First-principles data

Within PBE, W3CrFe8 (space group P3m1) (remark: doubtful) is found to have a density of states within about 0.4 eV of the Fermi level of 1.232 states/eV per atom, a spin polarisation near the Fermi level of 6.26 % and a largest spin moment on one atom of 1.195 μB. Within LDA, VSn3S7Se (space group P3m1) is found to have a density of states within about 0.4 eV of the Fermi level of 0.245 states/eV per atom, a spin polarisation near the Fermi level of 67.04 % and a largest spin moment on one atom of 1.090 μB. Within PBE, Sr3HfRuO7 (space group I4mm) (+0.8% (001) biaxial strain) (remark: doubtful) is found to have a density of states within about 0.4 eV of the Fermi level of 0.238 states/eV per atom and an energy relative to the unstrained cell of 1.307 meV/atom. TaHfW2N4 (space group Pmm2) (ordered Pmm2 structure with 44% unlike-atom pairs) was studied in rSCAN, where its density of states within about 0.4 eV of the Fermi level equals 0.270 states/eV per atom.